Simulation summary

Within r2SCAN+rVV10, a (001) slab of Au₂Cs₂S₄Sn in Fddd, orthorhombic (CsAu-terminated, with 2 S beneath) is found to have a specific surface energy of 0.24 J/m^2.
The (10-11) surface of In6IrO12 in R-3 (ending in InO2 over In) was studied in r2SCAN, where its local magnetic moment of the topmost Ir atoms equals 1.07 μ_B.
Within r2SCAN with HSE06 band edges, a chromium substitutional on carbon (Cr_C) in 4H-CSi (site 2a: 0 0 0.19) (remark: further charges may be stable) is found to have a PL FWHM (300 K, hole capture, initial charge 0) of 0.46 eV.
Within r2SCAN with HSE06 band edges, an oxygen substitutional on fluorine (O_F) in matlockite-type ClFSr in P4/nmm, tetragonal is found to have a zero-phonon energy for electron capture at a centre of charge 0 of 4.82 eV, a Franck–Condon shift for electron capture at charge 0 of 1.46 eV, an average phonon energy for electron capture in charge state 0 of 26 meV, a lower-bound Huang-Rhys factor for capture of an electron by the defect with charge 0 of 56.3, a classical barrier for nonradiative electron capture in the 0 charge state of 1.92 eV and a photoluminescence peak energy for radiative recombination of a conduction-band electron with the defect in charge state 0 of 3.35 eV.
Within r2SCAN+rVV10, a (111) slab of ScSrTe₄Y in P2/m, monoclinic (Te-terminated, with SrYScTe₂ beneath) is found to have a specific surface energy of 0.44 J/m^2.
Within r2SCAN, the (100) surface of HfRuIrGa in F-43m (ending in half a plane of RuIr over HfGa) is found to have an outward relaxation of surface Ru atoms relative to the slab center of -0.26 Å and an outward relaxation of surface Ir atoms relative to the slab center of -0.28 Å.
The (0001) surface of ZnFeIrO6 in P-31c (ending in 3 O over FeIr, from the bulk band edges) was studied in r2SCAN, where its IP equals 8.08 eV.
A (100) slab of B₄H₁₆NaY in C222₁, orthorhombic (terminated by a half layer of H, with 2 H (out of B₂H₂), 2 B (out of B₂H₂), 2 H, a half layer of H and 2 H beneath, from the bulk band edges) was studied in HSE06, where its IP equals 9.95 eV.
Within r2SCAN, a (001) slab of BGa₇N₈ in Cm, monoclinic (GaBN₂-terminated, with Ga₂N₂ beneath, from the bulk band edges) is found to have an IP of 6.16 eV.
Within DD-RSH-CAM, interstitial iron (Feᵢ) in MgO in Fm-3m, cubic (remark: further charges may be stable) is found to have a 0–0 transition energy for hole capture starting from charge state +1 of 5.64 eV, a lattice relaxation energy for hole capture by the +1 charge state of 1.63 eV, a mean phonon energy Eph for capture of a hole by the +1 charge state of 64 meV, a lower limit on the Huang–Rhys factor for hole capture by a center of charge +1 of 25.5, a classical barrier for nonradiative hole capture in charge state +1 of 2.46 eV and a peak photon energy emitted if hole capture by the +1 charge state is radiative of 4.01 eV.
A (110) slab of Ag₂Cu₂O₆Te in C2/m, monoclinic (Cu-terminated, with 2 O beneath) was studied in r2SCAN, where its outward relaxation of surface Cu atoms relative to the slab center equals -0.28 Å.
A lithium substitutional on calcium (Li_Ca) in beta-Ca₃N₂ (growth conditions most conducive to defect formation) was studied in r2SCAN with HSE06 band edges, where its E_f(q = +2, EF = E_VBM) equals 0.63 eV and its E_f(q = -1, EF = E_VBM) equals 2.57 eV.
A europium substitutional on bismuth (Eu_Bi) in sillenite-type Bi₁₂O₂₀Si was studied in r2SCAN with HSE06 band edges, where its acceptor ionization energy (−/0) equals 2.37 eV and its E_CBM - E(−/0) equals 1.24 eV.
Zn on As's site in CaZn2As2 in P-3m1 was studied in r2SCAN with HSE06 band edges, where its 300 K emission peak width (FWHM) for capture of a CBM electron by the 0 charge state equals 0.26 eV.
Within r2SCAN, a (0001) slab of Al₄Ge₆La₃ in P-3m1, trigonal (Al-terminated, with Ge and La beneath) is found to have an electron work function of 4.23 eV.
A (001) slab of β-AlF₆Na₃ in Immm, orthorhombic (NaF-terminated, with NaAlF₄ beneath, from the bulk band edges) was studied in HSE06, where its EA equals 0.67 eV.